DFT results

At the r²SCAN level, BaBOF3 (space group P21/c) shows a theoretical band gap of 8.01 eV. At the r²SCAN level, Zn3TeS2 (space group Cc) (remark: signs depend on the cell's orientation) shows a piezoelectric coefficient d11 of 0.0 pC/N, a piezoelectric coefficient d12 of -0.1 pC/N, a piezoelectric coefficient d13 of -0.1 pC/N, a piezoelectric coefficient d15 of 0.1 pC/N, a piezoelectric coefficient d24 of 0.4 pC/N and a piezoelectric coefficient d26 of -0.3 pC/N.